{"compound": "hydroxylated α-cristobalite SiO₂(101) (single silanols, 4.9 OH/nm²)", "system": "reaction O-AlBr2* + H → O-AlBr* + HBr (ligand's removal by a hydrogen atom; following O-H* + AlBr3 → O-AlBr2* + HBr; the grafted Al is bonded to one O and one OH of the surface), 1.63 nm² cell", "method": "r2SCAN+rVV10", "TS bond length of the new H-Br bond [Å]": 1.53, "TS bond length of the scissile Al-Br bond [Å]": 2.91}